DFT-r2SCAN gives InNi8Y3 (R3m) a permittivity at 633 nm (ε1) of -4.6 and a permittivity at 633 nm (ε2) of 21. DFT-r2SCAN gives AuPt2Y3Zn3 (P-62m) a permittivity at 633 nm (ε1) of -0.56 and a permittivity at 633 nm (ε2) of 11. DFT-r2SCAN predicts that Mg5TiZn6 (Cmmm) has a permittivity at 633 nm (ε1) of -12 and a permittivity at 633 nm (ε2) of 30. DFT-r2SCAN predicts that BaNiZn3 (Cmcm) has a permittivity at 633 nm (ε1) of -4.6 and a permittivity at 633 nm (ε2) of 18.